Calculated properties

compound  symmetry  system  experiment  theory  remark  ΔHf [eV/atom]
HfSeTe  Pm  sheet, 1 layer  -  HSE06+D3(BJ)  doubtful: it includes the strain energy of another functional's geometry  -1.06
cubic AuCu  Pm-3m, cubic  -  AuCu (phase not stated): formation enthalpy = -4.46 kcal/mol (298.15 K)  HSE06  doubtful: it includes the strain energy of another functional's geometry  -0.07
orthorhombic Sn2ZnO3  Pmmn, orthorhombic  2D sheet, 1 layer  -  MACE-MPA-0+D3(BJ) (machine-learned potential)  -  -1.28
orthorhombic Mn2Fe4CoNi2Pd3  Pmm2, orthorhombic  -  -  HSE06  doubtful: it includes the strain energy of another functional's geometry  -0.25
monoclinic NbW3S8  Pm, monoclinic  2D sheet, 1 layer  -  r2SCAN  doubtful: it includes the strain energy of another functional's geometry  -0.98
KTlCdSnTe4  I222  -  -  vdW-DF-cx  doubtful: it includes the strain energy of another functional's geometry  -0.45
cubic VMo  Pm-3m, cubic  -  -  r2SCAN  -  -0.13
hexagonal CaMg6Y2  P6/mmm, hexagonal  -  -  r²SCAN+rVV10  doubtful: it includes the strain energy of another functional's geometry  -0.06
monoclinic ordered FeAsSb0.75P0.25  Cm, monoclinic  -  -  PBEsol  -  -0.22
monoclinic Sc2TaBC  C2, monoclinic  -  -  vdW-DF-cx  doubtful: it includes the strain energy of another functional's geometry  -0.45
orthorhombic As5P  Aem2, orthorhombic  -  -  r²SCAN+D3(BJ)  doubtful: it includes the strain energy of another functional's geometry  0.04
orthorhombic HfBi3  Cmcm, orthorhombic  -  -  PET-OMat-S (machine-learned potential)  -  -0.02
orthorhombic LaScC  Pmmn, orthorhombic  -  -  r2SCAN  -  -0.45
monoclinic Pd5PtB4  C2, monoclinic  -  -  r²SCAN+rVV10  doubtful: it includes the strain energy of another functional's geometry  -0.18
tetragonal Y3AuZn2  P4/mmm, tetragonal  -  -  PET-OMat-S (machine-learned potential)  -  -0.55
rhombohedral Ag2Cu3  R-3m, rhombohedral  -  -  r²SCAN+SOC  doubtful: it includes the strain energy of another functional's geometry  0.12
In4AlN5  I-4m2  -  -  HSE06  doubtful  -0.18
tetragonal La2ScZn  P4mm, tetragonal  -  -  LDA  doubtful: it includes the strain energy of another functional's geometry  -0.09
Zr3Ir  Pm-3n  -  -  PBEsol  -  -0.47
trigonal CaYCu2Ge2  P-3m1, trigonal  -  -  r2SCAN  -  -0.65
Ba2CdAsP  Ima2  -  -  r2SCAN  -  -1.08
Ca2Sc3Se6  C2/m  -  -  PBEsol  -  -1.85
rhombohedral ordered Mg0.5Cd1.5Pt3Si  R3m, rhombohedral  -  -  N12  doubtful: it includes the strain energy of another functional's geometry  -0.59
Y4Se3STe2  C2  -  -  PBEsol  -  -1.77